Calculated properties

| Compound | Symmetry | Theory | Result | expt. |
|---|---|---|---|---|
| BaLaScZrO6 | Pc | r2SCAN | density 6.00 g/cm³; energy above competing phases 33 meV/atom; cohesive energy 6.95 eV/atom | - |
| rhombohedral SrCuZn₂ | No. 166 | PBEsol | density 5.56 g/cm³; states at Fermi level 0.52 per eV per atom | - |
| hexagonal HfTiAlB₆ | No. 187 | r2SCAN+rVV10 | density 6.58 g/cm³; energy above competing phases 67 meV/atom; cohesive energy 6.60 eV/atom; states at Fermi level 0.17 per eV per atom | - |
| orthorhombic Ti₃C₂N | No. 71 | r2SCAN | density 5.08 g/cm³; energy above competing phases -5 meV/atom; cohesive energy 7.02 eV/atom; states at Fermi level 0.25 per eV per atom | - |
| monoclinic Cu₃Ge₁₅O₂₆ | No. 6 | PBEsol | density 6.22 g/cm³; energy above competing phases 40 meV/atom; states at Fermi level 0.05 per eV per atom | - |
| orthorhombic ScGeSbTe₄ | No. 62 | r2SCAN | density 5.42 g/cm³; energy above competing phases 43 meV/atom; cohesive energy 3.33 eV/atom | - |
| monoclinic Bi₇Ga₂O₁₁ | No. 9 | r2SCAN+rVV10 | density 8.98 g/cm³; energy above competing phases 84 meV/atom; cohesive energy 4.08 eV/atom; states at Fermi level 0.05 per eV per atom | - |
| KGa(PO4)F | Pna21 | r2SCAN | density 3.53 g/cm³; energy above competing phases -37 meV/atom; cohesive energy 4.97 eV/atom | - |
| Ga3P2Se | P-3m1 | r2SCAN+rVV10 | density 4.46 g/cm³; energy above competing phases 42 meV/atom; cohesive energy 3.67 eV/atom | - |
| tetragonal Co₈As | No. 139 | r2SCAN | density 9.08 g/cm³; energy above competing phases 108 meV/atom; cohesive energy 4.46 eV/atom; states at Fermi level 0.96 per eV per atom | - |
| triclinic PbBi₆O₁₂ | No. 2 | r2SCAN | density 9.35 g/cm³; cohesive energy 3.81 eV/atom | - |
| rhombohedral Sc₃Zr₅N₈ | No. 166 | LDA | density 6.45 g/cm³; energy above competing phases 27 meV/atom; states at Fermi level 0.24 per eV per atom | - |
| tetragonal CuFeS₂ (copper iron sulfide) | No. 122 | r2SCAN | density 4.23 g/cm³; energy above competing phases -39 meV/atom; cohesive energy 4.16 eV/atom | density 4.2 g/cm³ (tetragonal, 298 K) |
| monoclinic Zn₄(NH₂)₄ClF₃ | No. 8 | r2SCAN | density 2.57 g/cm³; cohesive energy 3.31 eV/atom | - |
| Au4Al3 | R-3m | r2SCAN | density 11.98 g/cm³; cohesive energy 3.80 eV/atom; states at Fermi level 0.287 per eV per atom | - |
| Mg3B4O | P-3m1 | r2SCAN | density 2.88 g/cm³; energy above competing phases 20 meV/atom; cohesive energy 4.95 eV/atom; states at Fermi level 0.15 per eV per atom | - |
| coesite (silicon dioxide) | - | PBEsol | density 2.87 g/cm³; energy above competing phases 21 meV/atom | density 2.52 g/cm³ (moganite) |
| monoclinic TaSbO₄ | No. 15 | r2SCAN | density 7.69 g/cm³; energy above competing phases 124 meV/atom; cohesive energy 5.94 eV/atom | TaSbO4 (stibiotantalite, Pna21): density 7.53 g/cm³ (calculated from X-ray cell) |
| BaGa(BO3)F2 | P63/m | r2SCAN+rVV10 | density 5.17 g/cm³; energy above competing phases -20 meV/atom; cohesive energy 5.81 eV/atom | - |
| tetragonal TaGeSb | No. 129 | PBEsol | density 11.11 g/cm³; energy above competing phases -3 meV/atom; states at Fermi level 0.30 per eV per atom | - |
| cubic BiCoTe | No. 198 | r2SCAN+rVV10 | density 10.26 g/cm³; energy above competing phases 116 meV/atom; cohesive energy 3.38 eV/atom | - |
| cubic K₂SnH₆ | No. 225 | r2SCAN | density 2.44 g/cm³; energy above competing phases 105 meV/atom; cohesive energy 2.15 eV/atom | - |
| tetragonal FeNbO₄ (iron orthoniobate) | No. 113 | r2SCAN+U | density 5.29 g/cm³; energy above competing phases 24 meV/atom | - |
| tetragonal Li₄TeO₅ | No. 87 | r2SCAN | density 4.27 g/cm³; energy above competing phases 21 meV/atom; cohesive energy 4.16 eV/atom | - |
| Pt3SnO8 | Pm | r2SCAN | density 9.25 g/cm³; energy above competing phases 56 meV/atom; cohesive energy 4.47 eV/atom | - |
| tetragonal InSnTaO₆ | No. 102 | r2SCAN | density 7.70 g/cm³; energy above competing phases 41 meV/atom; cohesive energy 5.74 eV/atom | - |
| rhombohedral K₂Nd₃Te₂Se₂S | No. 160 | r2SCAN+rVV10 | density 5.10 g/cm³; energy above competing phases 37 meV/atom; states at Fermi level 0.15 per eV per atom | - |
| perovskite manganese(II) titanate | - | r2SCAN+U | density 4.84 g/cm³; energy above competing phases 51 meV/atom | MnTiO3 (pyrophanite (ilmenite type), R-3): density 4.603 g/cm³ (from unit cell) |
| rhombohedral BS (boron monosulfide) | No. 166 | rev-vdW-DF2 | density 2.60 g/cm³; energy above competing phases -58 meV/atom | - |
| Zr2Os3Sb2 | R3m | r2SCAN | density 12.66 g/cm³; energy above competing phases 92 meV/atom; cohesive energy 6.21 eV/atom | - |
| rhombohedral Th₄C₃Sb | No. 166 | r2SCAN | density 10.14 g/cm³; energy above competing phases 23 meV/atom; cohesive energy 6.71 eV/atom; states at Fermi level 0.31 per eV per atom | - |
| tetragonal Be₂PCl | No. 122 | r2SCAN | density 2.18 g/cm³; energy above competing phases 155 meV/atom; cohesive energy 3.74 eV/atom | - |